First-principles data

W6Tl2Te3S3 (P-62m) by r²SCAN -> compression modulus 42 GPa
AgZr2 (I4/mmm) by r²SCAN -> compression modulus 108 GPa
AlPt2NaO6 (C2/m) by r2SCAN+rVV10 -> compression modulus 72 GPa
GaTcSi (P4/nmm) by r²SCAN -> compression modulus 202 GPa
HgAgTlO2 (C2/c), no spin by r2SCAN+rVV10 -> compression modulus 36 GPa
AlPd4 (I4/m) by GGA-PBE -> compression modulus 167 GPa
Pt2HoGe2 (P4/nmm) by GGA-PBE -> compression modulus 120 GPa
ZrPSe (P4/nmm) by r²SCAN -> compression modulus 41 GPa